an optimally tuned hybrid (PBE-based) predicts that Ba8Bi4O17 (Cm, monoclinic) has a tuned short-range Hartree–Fock exchange fraction of 20.4 % and a spread Ω of the Wannier function used in the optimal tuning of 1.48 Å².
r²SCAN+rVV10 predicts that potassium hexabromoselenate(IV) (Fm-3m, cubic) has a ΔHf of -1.01 eV/atom.
DFT-r2SCAN gives rosiaite-type lead metaantimonate a compression modulus of 106 GPa.
DFT-r2SCAN predicts that C5Ni2Tm4 (Pmm2, orthorhombic) has a volume of 13.4 Å³/atom.